Relaxed structures from a DFT study of these cases:
- cleavage on the (110) plane of CoSi (P213); B20 structure
- the (110) surface of CoSi (P213); B20 structure, cut between atomic planes 0.39 Å apart, with Si outermost on both sides

They can include metastable forms, forms that only their symmetry keeps from distorting, and reference structures, such as a clean host or a free molecule. Many lattices were held, and may come from another functional. Learned potentials proposed many of the starting structures, and made any amorphous part.

A slab (20 Co and 20 Si atoms), relaxed in r2SCAN with the first 10 atoms held:
40
Lattice="4.3804 0 0 0 6.1949 0 0 0 27.6" pbc="T T F"
Si 0.685 3.097 12.056
Si 2.875 4.646 12.445
Si 3.695 0.969 13.025
Co 0.638 5.292 13.025
Co 1.552 1.549 13.671
Co 3.742 3.097 13.928
Si 1.505 3.677 14.574
Co 2.829 5.549 14.574
Si 0.685 0 15.154
Si 2.875 1.549 15.542
Si 2.822 4.786 6.296
Si 3.74 1.015 6.844
Co 0.61 5.323 6.892
Co 1.595 1.48 7.522
Co 3.73 3.138 7.69
Si 1.49 3.637 8.234
Co 2.811 5.536 8.446
Si 0.677 0.005 8.972
Si 2.875 1.58 9.336
Co 0.627 2.213 9.931
Si 3.702 4.063 9.913
Co 1.563 4.651 10.577
Co 3.735 0.007 10.838
Si 1.499 0.581 11.476
Co 2.822 2.446 11.466
Co 0.632 2.201 16.132
Si 3.689 4.065 16.123
Co 1.544 4.639 16.76
Co 3.753 6.19 17.022
Si 1.512 0.583 17.685
Co 2.817 2.434 17.668
Si 0.685 3.066 18.262
Si 2.867 4.641 18.627
Co 0.621 5.305 19.153
Si 3.68 1.009 19.365
Co 1.54 1.508 19.909
Co 3.786 3.166 20.076
Co 2.801 5.518 20.706
Si 1.55 3.631 20.754
Si 0.632 6.055 21.302

A slab (20 Co and 20 Si atoms), relaxed in r2SCAN with the first 10 atoms held:
40
Lattice="4.3804 0 0 0 6.1949 0 0 0 28" pbc="T T F"
Si 1.505 0.58 12.445
Co 2.829 2.452 12.445
Si 0.685 3.097 13.025
Si 2.875 4.646 13.414
Si 3.695 0.969 13.994
Co 0.638 5.292 13.994
Co 1.552 1.549 14.639
Co 3.742 3.097 14.896
Si 1.505 3.677 15.542
Co 2.829 5.549 15.542
Co 2.895 2.648 6.414
Si 0.723 3.101 6.812
Si 2.812 4.702 7.237
Si 3.728 0.982 7.69
Co 0.605 5.286 7.844
Co 1.603 1.537 8.424
Co 3.727 3.091 8.737
Si 1.496 3.66 9.338
Co 2.793 5.543 9.366
Si 0.667 0.016 9.917
Si 2.87 1.539 10.309
Co 0.634 2.193 10.889
Si 3.69 4.071 10.906
Co 1.545 4.649 11.551
Co 3.74 0.002 11.799
Si 0.692 6.194 16.121
Si 2.878 1.549 16.514
Co 0.642 2.2 17.083
Si 3.686 4.066 17.107
Co 1.553 4.645 17.742
Co 3.764 6.193 17.975
Co 2.836 2.443 18.613
Si 1.52 0.581 18.664
Si 0.673 3.072 19.201
Si 2.834 4.743 19.715
Co 0.608 5.284 20.112
Si 3.731 0.975 20.36
Co 1.57 1.594 20.725
Co 3.719 3.138 21.01
Si 1.527 3.714 21.527

A slab (20 Co and 20 Si atoms), relaxed in r2SCAN with the first 11 atoms held:
40
Lattice="4.3804 0 0 0 6.1949 0 0 0 27.4" pbc="T T F"
Si 1.505 0.58 11.865
Co 2.829 2.452 11.865
Si 0.685 3.097 12.445
Si 2.875 4.646 12.834
Si 3.695 0.969 13.414
Co 0.638 5.292 13.414
Co 1.552 1.549 14.059
Co 3.742 3.097 14.316
Si 1.505 3.677 14.962
Co 2.829 5.549 14.962
Si 0.685 0 15.542
Si 1.19 3.122 6.27
Si 2.881 4.893 6.663
Si 3.769 0.964 7.242
Co 0.671 5.272 7.269
Co 1.637 1.517 7.84
Co 3.728 3.117 7.998
Si 1.516 3.665 8.738
Co 2.817 5.563 8.841
Si 0.682 0.009 9.363
Si 2.877 1.564 9.732
Co 0.632 2.213 10.3
Si 3.699 4.071 10.309
Co 1.551 4.643 10.967
Co 3.742 0.011 11.24
Si 2.873 1.541 15.935
Co 0.633 2.191 16.514
Si 3.684 4.058 16.506
Co 1.533 4.64 17.156
Co 3.753 6.178 17.419
Co 2.828 2.437 18.044
Si 1.504 0.576 18.089
Si 0.68 3.067 18.64
Si 2.88 4.638 18.986
Co 0.617 5.316 19.623
Si 3.698 0.989 19.776
Co 1.537 1.502 20.218
Co 3.734 3.153 20.448
Co 2.65 5.482 20.967
Si 1.482 3.598 21.114

A slab (20 Co and 20 Si atoms, net moment 5.1 μB), relaxed in r2SCAN with the first 10 atoms held:
40
Lattice="4.3804 0 0 0 6.1949 0 0 0 27.6" pbc="T T F"
Si 0.685 3.097 12.056
Si 2.875 4.646 12.445
Si 3.695 0.969 13.025
Co 0.638 5.292 13.025
Co 1.552 1.549 13.671
Co 3.742 3.097 13.928
Si 1.505 3.677 14.574
Co 2.829 5.549 14.574
Si 0.685 0 15.154
Si 2.875 1.549 15.542
Si 2.827 4.807 6.277
Si 3.737 1.021 6.834
Co 0.615 5.358 6.896
Co 1.574 1.496 7.504
Co 3.712 3.132 7.691
Si 1.483 3.666 8.222
Co 2.805 5.548 8.452
Si 0.672 0.001 8.989
Si 2.883 1.572 9.337
Co 0.636 2.215 9.899
Si 3.695 4.062 9.915
Co 1.562 4.653 10.577
Co 3.728 0.003 10.843
Si 1.496 0.585 11.477
Co 2.828 2.449 11.462
Co 0.639 2.198 16.136
Si 3.69 4.062 16.122
Co 1.541 4.644 16.756
Co 3.754 6.189 17.022
Si 1.509 0.584 17.682
Co 2.831 2.431 17.702
Si 0.697 3.075 18.262
Si 2.867 4.647 18.61
Co 0.62 5.292 19.147
Si 3.678 0.98 19.375
Co 1.527 1.514 19.908
Co 3.769 3.15 20.096
Co 2.811 5.482 20.704
Si 1.551 3.625 20.765
Si 0.644 6.035 21.322
